Relaxed structures from a DFT study of the ligand transfer F* + AlCl3 → Cl* + AlFCl2, which hands Cl to a top In atom (originally bonded to 3 O and 3 F) on fluorinated bixbyite In2O3(111), with 3.4 F per nm²

They can include metastable forms and reference structures, such as a clean host or a free molecule. Learned potentials proposed many of the starting structures, and made any amorphous part.

A slab (AlCl3F12In48O66), relaxed in r2SCAN+rVV10 with the first 43 atoms held:
130
Lattice="14.3236 0 0 -7.1618 12.4046 0 0 0 25" pbc="T T F"
F 4.151 0.143 6.001
F 12.12 3.526 6
F 5.206 8.733 6
F -0.077 6.39 6.285
F 1.662 9.144 6.285
F -1.592 9.274 6.285
O 3.451 6.006 6.653
O -3.689 6.41 6.653
O 0.23 12.391 6.653
O 8.844 3.03 6.839
O 5.36 3.228 6.839
O 7.274 6.145 6.839
O 10.521 0.148 6.889
O 2.026 3.216 6.889
O 8.93 9.039 6.889
In -1.907 5.341 7.19
In 3.485 8.084 7.189
In -1.586 11.382 7.19
In 3.672 1.929 7.34
In 7.034 1.99 7.258
In 10.812 2.217 7.339
In 9.079 5.097 7.258
In 5.366 5.315 7.258
In 6.993 8.256 7.339
In -0.003 8.269 7.433
In 1.715 5.209 7.535
In -3.512 8.311 7.536
In 1.789 11.287 7.535
In 0.351 2.24 7.654
In -5.401 10.977 7.654
In 5.042 11.591 7.654
O 1.878 0.639 7.798
O 12.827 1.309 7.797
O 6.772 10.455 7.797
O -0.246 4.362 8.107
O 3.502 10.012 8.106
O -3.265 10.432 8.107
O 5.278 0.785 8.201
O 11.001 4.179 8.202
O 5.2 7.438 8.201
O -1.668 7.31 8.318
O 1.661 7.307 8.317
O -0.001 10.191 8.318
O 7.334 2.227 9.336
O 5.463 4.942 9.321
O 8.727 5.179 9.34
O 3.475 2.354 9.522
O 7.45 8.209 9.537
O 10.547 1.828 9.57
O 1.935 4.883 9.7
O -3.914 8.273 9.698
O 1.971 11.649 9.737
O 0.297 2.028 9.825
O -5.566 11.138 9.824
O 5.257 11.648 9.836
In 2.061 0.87 10.127
In 12.553 1.352 10.139
In 5.401 1.31 10.191
In 10.495 4.027 10.214
In 5.576 7.058 10.205
In 6.883 10.182 10.151
In 0.005 4.153 10.304
In -3.583 10.326 10.297
In 3.573 10.33 10.332
In 7.164 4.111 10.366
In 3.823 4.232 10.449
In 1.788 6.938 10.475
In 8.904 6.965 10.46
In -2.063 7.391 10.466
In 0.277 10.489 10.49
In 8.757 1.183 10.552
O -0.292 6.26 10.782
O 1.904 9.035 10.825
O -1.604 9.532 10.77
O -1.915 3.389 10.927
O 5.19 9.039 10.924
O -3.269 12.376 10.909
O 6.859 0.083 11.108
O 10.848 5.91 11.124
O 3.769 6.423 11.101
O 5.582 3.053 11.37
O 8.891 3.256 11.404
O 7.004 6.01 11.376
O 1.662 0.999 12.264
O 12.704 0.952 12.291
O 7.174 10.482 12.293
O 0.271 3.963 12.494
O 3.325 4.104 12.452
O 9.036 7.448 12.46
O -3.908 10.179 12.453
O 3.659 10.683 12.556
O 9.052 0.731 12.66
O 1.495 6.984 12.808
O -1.87 7.626 12.804
O 0.355 10.29 12.785
In -0.338 6.056 12.975
In 2.076 9.097 13.046
In -1.783 9.682 12.955
In -1.666 3.093 13.089
In 5.384 9.355 13.089
In -3.72 12.354 13.07
In 0.067 0.01 13.158
In 7.103 0.094 13.276
In 3.504 6.067 13.309
In 10.659 6.338 13.321
In 10.943 0.234 13.381
In 1.899 2.957 13.446
In 5.197 3.21 13.45
In 8.759 9.277 13.419
In 8.942 2.963 13.495
In 7.288 6.268 13.459
O 3.818 8.114 13.69
O -1.897 11.605 13.716
O 7.004 2.184 13.844
O -1.999 5.073 13.759
O 10.906 2.294 13.93
O 8.971 5.046 13.883
O 5.459 5.261 13.873
O 3.653 1.857 13.982
O 6.954 8.285 13.998
F 0.079 1.958 14.301
F -5.437 11.435 14.284
F 2.178 4.78 14.631
F -4.107 8.147 14.617
Cl 5.691 11.487 14.928
F 2.829 11.84 15.249
F 0.281 12.058 15.449
Cl 1.357 9.138 15.68
Al 1.554 11.239 16.212
Cl 1.757 11.572 18.247
